Calculations on the etch step (*Si)SiF3 + F(g) → *Si• + SiF4(g) (F• breaking the last Si-Si back bond; once the site has reacted with 2 F2) on Si0.5Ge0.5(100)-(2×1), with one F on each dimer atom (at a site where one Si atom starts bonded to F at 1.56, F at 1.58, F at 1.59, Si at 2.34 Å, 1.22 nm² cell) with r2SCAN+rVV10 (remark: not checked against measurements; one random arrangement of the alloy) yield a reaction energy from the separated reactants to the separated products of -4.20 eV.

With RPBE//rev-vdW-DF2, we obtain for the reaction Al(Me-amd)I* → Al(Me-amd)* + I* on Al/Cu-terminated θ-CuAl2(101) (Me-amd: N,N'-dimethylacetamidinate) (remark: this method puts whole depositions too far uphill) a reaction energy for separately adsorbed reactants and products of -0.13 eV.

Calculations on the reaction O-Ti(NMe2)3* + O3 → O-Ti(NMe2)2(NMeCH2-OOOH)* (oxidant's insertion; following O-H* + Ti(NMe2)4 → O-Ti(NMe2)3* + HNMe2; the grafted Ti is bonded to one O of the surface) on anatase TiO2(001) with a terminal hydroxyl coverage of 4.7 OH/nm² (1.28 nm² cell) with RPBE//r2SCAN+rVV10 (remark: not checked against measurements; the starting surface has a lower form) yield a reaction energy relative to the separated reactants of -1.14 eV.

Calculations on Ir(C2H4)2(acac)* → Ir(C2H4)2* + acac* on Ir(100) (acac: acetylacetonate) with RPBE//rev-vdW-DF2 (remark: this method puts whole depositions too far uphill; a bond is so stretched that an adsorbate may be little more than its pieces) yield a reaction energy for separately adsorbed reactants and products of -1.34 eV.

Calculations on the reaction IrCl* → Ir* + Cl* on Al/Ir-terminated IrAl(110) precovered with 6.8 Al(CH3) per nm² (1.02 nm² cell) with r2SCAN+rVV10//rev-vdW-DF2 (remark: this method puts whole depositions too far uphill; the layer rearranges into a higher form than its reference, and a lower one may exist; an adsorbed state may be short-lived) yield a reaction energy for separately adsorbed reactants and products of 2.02 eV.

With rev-vdW-DF2, we obtain for the reaction SiH2Cl2* → SiH2Cl* + Cl* on Si-terminated C54-TiSi2(111) precovered with 5.9 I per nm² (1.36 nm² cell) (remark: not checked against measurements; the surface itself rearranges; the layer rearranges into a lower form than its reference; the layer has a lower arrangement that the search missed) a reaction energy for separately adsorbed reactants and products of 0.12 eV.

Calculations on the reaction Hf-O + HCl → Hf-Cl + H-O of one molecule with one Hf-O bond in Hf2Si2O5N2 glass (at one 2.24 Å bond picked for a low transition state, with the attacked Hf bonded to 3 O and 2 N, and the leaving O to 1 Si and 2 Hf at angles of 110° and 112° to the bond) with r2SCAN on r2SCAN+rVV10 geometries (remark: the same calculation in r2SCAN+rVV10 missed its lab check on reaction energies; a learned potential made the glass; other bonds change too; the search is unsure in glasses with a metal; the molecule falls apart with no barrier; the attacked bond doesn't fully break; includes a lasting rearrangement of the glass) yield an energy of the product minus that of the free molecule plus the empty glass of -0.27 eV.

With RPBE//rev-vdW-DF2, we obtain for the reaction Ru(chd)(CO)* → Ru(CO)* + chd* on Al/Ru-terminated RuAl(110) (chd: 1,3-cyclohexadiene) (remark: this method puts whole depositions too far uphill) a reaction energy for separately adsorbed reactants and products of 0.82 eV.

Calculations on the reaction ZnCl2* → ZnCl* + Cl* on Ru(0001) precovered with 15.7 Zn per nm² (1.02 nm² cell) with RPBE//rev-vdW-DF2 (remark: this method puts whole depositions too far uphill) yield a reaction energy for separately adsorbed reactants and products of -0.07 eV.

Calculations on the reaction Hf(CH3O)(MeCp)* → Hf(CH3O)* + (MeCp)* on Si-terminated HfSi(210) (axes b < c < a) with r2SCAN+rVV10//rev-vdW-DF2 (remark: this method puts whole depositions too far uphill) yield a reaction energy for separately adsorbed reactants and products of 1.87 eV.

Calculations on *C2H5 → *CH3CH + *H over Rh(100) with rev-vdW-DF2 (remark: not checked against measurements) yield a reaction energy for separately adsorbed reactants and products of -0.32 eV.

Calculations on the surface reaction Ta(NH)I3(ads) + H(ads) → Ta(NH)I2(ads) + HI(ads) on N-terminated ε-TaN(10-11) with optB88-vdW//rev-vdW-DF2 (remark: this method puts whole depositions too far uphill; a pose with a barely broken bond is lower) yield a reaction energy for separately adsorbed reactants and products of 0.66 eV.